Calculated properties

Task: estimate the r2SCAN+SOC result for the (0001) surface of Sc4Ir2Si (space group R-3m) (14.6 Å film).
Answer: work function Φ 2.62 eV

Q: What does rev-vdW-DF2 give for tetragonal Pd4Au4Ag(100) surface (space group I4/mmm) (thickness t = 4.2 Å)?
A: The work function Φ is 5.42 eV.

Q: What does DFT (PBEsol) give for tetragonal Zr2Ti2CrN5(110) surface (space group I4/mmm) (thickness t = 6.6 Å)?
A: The work function Φ is 2.78 eV.

Q: What does r2SCAN meta-GGA give for tetragonal Mg2ScZn(110) surface (space group P4mm) (thickness t = 17.8 Å)?
A: The work function Φ is 3.57 eV.